First-principles data

r2SCAN with HSE06 band edges predicts that C on N's site in Sr3BN3 [P4/mmm] (site 2g at 0 0 0.34) has an acceptor ionization energy (1-/0) of 0.03 eV and a (1-/0) level's depth below the conduction band minimum of 1.30 eV.
r2SCAN with HSE06 band edges predicts that Sn on Bi's site in Bi2O3 [P-421c] (remark: further charges may be stable) has a (1-/1+) level relative to the valence band maximum of 2.12 eV and a (1-/1+) level's depth below the conduction band minimum of 0.56 eV.